First-principles data

Within HSE06-D3(BJ)//r2SCAN+rVV10, the reaction BH3(g) → BH2* + H* (dissociative adsorption) at the two atoms of one dimer (bare Si and bare Si) on otherwise H-covered 3C-SiC(001)-2×1 (1.52 nm² cell) (remark: not checked against measurements) is found to have an adsorption energy before reaction (negative if bound) of -1.91 eV and a reaction energy (from the separated reactants to the product) of -3.67 eV.
Within RPBE//r2SCAN+rVV10, the reaction O-H* + GaMe3 → O-GaMe2* + CH4 (first ligand exchange) on hydroxylated cubic bixbyite In2O3(111) with 3.4 bridging OH groups per nm² (surface cell area 1.78 nm²) (remark: not checked against measurements) is found to have an adsorption energy before reaction (negative if bound) of 0.06 eV, a reaction energy (from the separated reactants to the separated products) of -0.77 eV, a reaction energy (from the separated reactants to the separated products, at the best site found) of -1.34 eV, a reaction energy (from the separated reactants to the adsorbed products, before desorption) of -0.67 eV and a desorption energy of the gaseous product of -0.10 eV.